K3AgSe2 [R-3c] / r²SCAN+rVV10 / electron density-of-states effective mass: 0.40 m0 / Nc at room temperature: 6.3e+18 per cm³ / energy separation to the next conduction band: 1.12 eV / hole effective mass mh*: 5.1 m0 / hole density-of-states effective mass: 10 m0 / NV (300 K): 7.9e+20 per cm³